Simulation summary

crystal	space group	method	average volume per atom [Å^3/atom]
BaSrCu2S3	C2/c	r2SCAN	24
ZnHfN	Ibam	r2SCAN	12